Computed values

A surface Ta atom (bonded to 5 N, and to O of the adsorbate; 0.6 Å below the adsorbate-free surface's top heavy atom) beside reacted CO (turned into CNO (with N from the slab, on Ta)) on clean cubic TaN(100) in a distorted geometry (adsorbed at a surface density of 0.65 × 10¹⁴ per cm²) was studied in r²SCAN on r²SCAN+rVV10 geometries (remark: the thin slab distorts; the surface is metastable, as it has a lower form; includes a rearrangement of the slab; other products may be lower), where its initial-state Bader charge of Ta (no core hole) equals 1.83 e and its Bader atomic charge q(Ta) in the core-hole final state, hole charge counted equals 1.33 e.